{"formula": "the reaction C2H6* → C2H5* + H* on Mo(321)", "xc": "optB88-vdW//rev-vdW-DF2", "remark": "not checked against measurements", "ΔE_rxn (species adsorbed separately) [eV]": -0.85}
{"formula": "gaseous GeH3(nPr)", "xc": "PBE0-D3(BJ)", "total dipole moment [D]": 0.86, "highest occupied molecular orbital eigenvalue, ε_HOMO [eV]": -8.25, "theoretical H-L gap [eV]": 8.05, "ZPE [kJ/mol]": 306.9, "absolute entropy at 298 K (standard state) [J/(mol K)]": 341, "harmonic vibrational frequency of the most intense IR band [cm-1]": 2135}
{"formula": "loss of one I atom from adsorbed MoI4 to the surface, forming MoI3* and I*, on Si-terminated MoSi2(112) in the tetragonal phase", "xc": "RPBE//rev-vdW-DF2", "remark": "this method puts whole depositions too far uphill", "ΔE_rxn (species adsorbed separately) [eV]": -2.13}
{"formula": "the reaction CH3C* → CH3* + C* on Si-terminated Mo5Si3(110)", "xc": "harmonic transition-state theory on r²SCAN+rVV10//rev-vdW-DF2", "remark": "the same calculation in rev-vdW-DF2 missed its lab check on barriers", "decadic logarithm of the forward rate coefficient in s⁻¹ at 200 °C": -11.3, "decadic logarithm of the forward rate coefficient in s⁻¹ at 300 °C": -7.0, "decadic logarithm of the forward rate coefficient in s⁻¹ at 400 °C": -4.0, "log₁₀(k_−1/s⁻¹), reverse step, per site with θ = 1 for each reacting adsorbate, T = 300 °C": 0.2}
{"formula": "organosilicate glass (SiCOH) with one methyl group to each Si (modelled as Si22C22O33H66)", "case": "reaction Si-O + H2O → Si-OH + H-O of one molecule with one Si-O bond, at one 1.63 Å bond picked as typical, with the attacked Si bonded to 3 O and 1 C, and the leaving O to 2 Si at an angle of 130° to the bond", "xc": "r²SCAN+rVV10", "remark": "not checked against measurements; the glass is a bond-switching model", "pre-reactive complex energy relative to the separated reactants (free molecule and empty glass) [eV]": -0.45}
{"formula": "CoCp2 adsorbed on bare Pt(111)", "case": "not dissociated, surface concentration 0.94E14 cm-2", "xc": "r²SCAN+rVV10", "remark": "this method missed its lab check; the program warned about an electronic state; at best metastable, as a reacted form is lower in r2SCAN+rVV10", "ΔE_ads (negative means binding) [eV]": -2.13}
{"formula": "MnP-type nickel monosilicide", "case": "Sb-for-Ni substitution", "xc": "DFT-r2SCAN", "remark": "not checked against measurements", "lowest eigenvalue of the elastic dipole tensor (positive for lattice expansion) [eV]": 16.4, "P_2, elastic dipole tensor eigenvalue with P_1 ≤ P_2 ≤ P_3 (positive for expansion) [eV]": 21.7, "elastic dipole tensor, max. principal value (> 0 for expansion) [eV]": 25.6}
{"formula": "short-circuited capacitor of tetragonal P42/nmc HfO2(100) with Ti-terminated TiN(111) electrodes", "case": "8 cation planes thick, clamped to the polar phase's lattice, pseudocubic indices, fourfold axis in the plane along the polar phase's long axis, rock-salt TiN strained to fit the film, abrupt single-domain model", "xc": "TASK on r²SCAN+rVV10 geometries", "remark": "the same calculation in HSE06 missed its lab check", "electron barrier height averaged over both interfaces [eV]": 1.10, "(Φ_p,top + Φ_p,bottom)/2 [eV]": 4.89}
{"formula": "SiHCH2CHCH2 adsorbed on Si-terminated NiSi2(111)", "xc": "rev-vdW-DF2", "Bader charge on the adsorbate (net) [e]": -0.89, "change in work function due to adsorption of one adsorbate per 1.15 nm² [eV]": -0.46, "highest harmonic vibrational frequency of the adsorbate [cm-1]": 2972}
{"formula": "α-quartz silica", "sg": "P3_221, No. 154", "case": "vacancy–P defect pair (v_Si–P_Si), charge 0, spin 1/2, about C1 symmetry, nucleus: O with 1 O at 1.33 Å and 1 Si at 1.69 Å, part of the defect, 1.33 Å from the atom with the most spin", "xc": "PBEsol on HSE06 geometries", "isotropic ¹⁷O hyperfine constant A_iso [MHz]": -10.9, "anisotropic ¹⁷O hyperfine coupling constant b (A∥ = a + 2b) [MHz]": -52.6, "nuclear quadrupole coupling constant of ¹⁷O [MHz]": -11.8, "N↑ − N↓ in the atom's Voronoi cell [electrons]": 0.298}
{"formula": "TS for the abstraction Zn(C2H5)2 + OH → Zn(C2H4)(C2H5) + H2O in the gas phase", "case": "on the doublet surface", "xc": "ωB97X-D3(BJ)", "d(C–H) of the breaking bond [angstrom]": 1.37, "Mayer bond order for the C-H bond being cleaved": 0.57, "r_O–H (forming bond) [angstrom]": 1.26, "BO_Mayer(O–H) of the forming bond": 0.40}
{"formula": "gas-phase dissociative ionization e⁻ + InMeBr2 → InBr2⁺ + CH3 + 2 e⁻", "xc": "ωB97M-V//ωB97X-D3(BJ)", "remark": "not checked against measurements", "thermodynamic threshold energy at 0 K [eV]": 10.43}
{"formula": "chlorine-passivated Si(100)-2×1 surface with a single Cl on every dimer atom", "case": "C atom (in C3H6O; bonded to 3 H and C; one of 2 alike) of reacted acetone (inserted into a surface Si-Si bond), θ = 0.85 nm⁻²", "xc": "r²SCAN ΔSCF on r²SCAN+rVV10 geometries", "remark": "other products may be lower", "C 1s core-electron binding energy (CEBE) from the adsorbate-free substrate's vacuum level on a scale anchored to one measured line [eV]": 289.75}
{"formula": "amorphous phase of In-Ga-Zn-O with 3:1:2 cation stoichiometry", "case": "O atom (bonded to 2 Ga and 1 Zn at 1.83 to 1.94 Å) (the higher in coupling of 2 such), no defects, quench #4", "xc": "DFT-r2SCAN", "remark": "such values missed their lab check; a learned potential made the glass", "¹⁷O quadrupole coupling C_Q (eQV_zz/h) [MHz]": 5.62, "asymmetry parameter of the nuclear quadrupole interaction": 0.34}
{"formula": "cubic boron nitride", "case": "Cu_i diffusion, path: the lowest for long-range travel, charge +1", "xc": "DFT-r2SCAN", "remark": "not checked against measurements", "migration barrier at a hydrostatic volumetric strain of -1.5% [eV]": 0.454, "migration barrier at a hydrostatic volumetric strain of +1.5% [eV]": 0.545, "migration energy at -2% biaxial strain in the (001) plane for the most favorable orientation [eV]": 0.414, "migration energy at +2% biaxial strain in the (001) plane for the most favorable orientation [eV]": 0.601, "migration energy at -1% strain under uniaxial stress along [110], most favorable orientation [eV]": 0.442, "migration energy at +1% strain under uniaxial stress along [110], most favorable orientation [eV]": 0.494}
{"formula": "dissociation of CH2FCF3 into CF3CHF and H in the gas phase", "case": "parent molecule: 1,1,1,2-tetrafluoroethane", "xc": "B2GP-PLYP-D3(BJ)//ωB97X-D3(BJ)", "remark": "not checked against measurements", "bond dissociation energy at 0 K [eV]": 4.24}
{"formula": "TiN(111), with a full layer of O in the places of the next N, and H on one O in three", "case": "surface O atom (bonded to 3 Ti, and to Ti of the adsorbate; 0.1 Å above the adsorbate-free surface's top heavy atom) beside intact adsorbed TiCl4, coverage 1.08 per nm²", "xc": "r²SCAN on r²SCAN+rVV10 geometries", "remark": "an idealized termination", "ground-state partial charge on O from Bader analysis [e]": -1.29, "final-state Bader charge of O, including the core-hole charge [e]": -0.83}
{"formula": "hafnium oxide", "sg": "Pca2_1, No. 29", "case": "Hf vacancy defect, charge -3, spin 1/2, about C1 symmetry, nucleus: Hf with 7 O at 2.02 to 2.24 Å, 2.11 Å from the atom with the most spin", "xc": "r²SCAN on HSE06 geometries", "remark": "this charge is never the stable one; the electron may be partly the host's own", "N↑ − N↓ in the atom's Voronoi cell [electrons]": -0.011}
{"formula": "gaseous Si(NH2)", "case": "name: amidosilicon", "xc": "binary-encounter-Bethe (BEB) theory on Hartree-Fock orbitals with an ωB97M-V threshold", "remark": "not checked against measurements", "total cross section for ionization by electron impact at 8 eV [Å²]": 0.391, "total cross section for ionization by electron impact at 10 eV [Å²]": 0.942, "total cross section for ionization by electron impact at 12 eV [Å²]": 1.55, "total cross section for ionization by electron impact at 15 eV [Å²]": 2.66, "total cross section for ionization by electron impact at 20 eV [Å²]": 4.03, "total cross section for ionization by electron impact at 30 eV [Å²]": 5.73}
{"formula": "4H-silicon carbide", "sg": "P6_3mc, No. 186", "case": "C–C defect pair (C_i–C_i), 4H polytype, charge +1, spin 1/2, about Cs symmetry, nucleus: Si with 5 C at 1.78 to 2.06 Å and 2 Si at 2.64 Å, 1.78 Å from the atom with the most spin", "xc": "DFT-HSE06", "remark": "the isotropic part lacks core polarization", "weakest principal silicon-29 hyperfine coupling [MHz]": -39.9, "median-magnitude eigenvalue of A(²⁹Si) [MHz]": -42.0, "largest-magnitude principal value of the ²⁹Si hyperfine tensor [MHz]": -85.8}
{"formula": "anatase TiO2 with 1 Ti replaced by Hf in a supercell of 8 formula units", "case": "(101) film at +2% biaxial strain, space group P1, the ideal anatase cell's axes", "xc": "DFT (LDA)", "remark": "the same calculation in PBEsol on the r2SCAN+rVV10 structure missed its lab check", "ion-clamped dielectric constant in the a direction": 6.66, "b-axis optical permittivity": 6.35, "electronic (ion-clamped) permittivity along c": 5.92}
{"formula": "clean Cu2O(111) surface", "case": "ordered monolayer of the thiol C7H8S (R-SH → RS* + H*, R = benzyl, H* on a surface anion), coverage 3.23 molecules nm⁻², 1 per surface cell", "xc": "optB88-vdW on rev-vdW-DF2 geometries", "remark": "this kind of calculation missed its lab check; such changes were mostly too negative; a non-stoichiometric surface may be more stable; includes a rearrangement of the surface", "change in work function after coating, taken as the vacuum-level step with band bending neglected [eV]": -1.25}
{"formula": "β-silicon nitride", "case": "As-for-Si substitution, q = -2, S = 1/2, approximately C1 symmetry", "xc": "DD-PBE0 on HSE06 geometries", "remark": "this charge is never the stable one", "total spin-up minus spin-down population of the As atoms [electrons]": 0.57, "total spin-up minus spin-down population of the N atoms [electrons]": 0.34, "total spin-up minus spin-down population of the Si atoms [electrons]": 0.09}
{"formula": "Lu-doped wurtzite Al0.67Sc0.33N with Lu on 16.7% of cation sites", "case": "zero stress, one Al24Sc16Lu8N48 SQS supercell, best unconstrained minimum-energy path found for switching 48 f.u.", "xc": "DFT-r2SCAN", "remark": "not checked against measurements", "switching barrier E_b [meV per formula unit]": 45.8}